First-principles data

BeCl2 (space group I-42d); r2SCAN+rVV10; lattice thermal conductivity along a at 300 K by the Boltzmann equation in r2SCAN: 4.53 W/(m K); lattice thermal conductivity along b at 300 K by the Boltzmann equation in r2SCAN: 4.53 W/(m K); lattice thermal conductivity along c at 300 K by the Boltzmann equation in r2SCAN: 6.10 W/(m K); free path beyond which half of the heat is carried at 300 K by the Boltzmann equation in r2SCAN: 14.7 nm; mean lattice thermal conductivity with one isotope of each element at 300 K by the Boltzmann equation in r2SCAN: 5.19 W/(m K); share of the heat-carrying phonons' scattering that is by four-phonon collisions at 300 K by the Boltzmann equation in r2SCAN: 10.0 %
Ni7Pt (space group Fm-3m); r2SCAN; net magnetic moment: 0.7 μB/atom
LaBiO₄ (space group Cmc2₁); G0W0 with spin-orbit coupling; calculated band gap: 2.6 eV
ZrCoSb (space group P6₃mc); r2SCAN; volume: 18 Å³/atom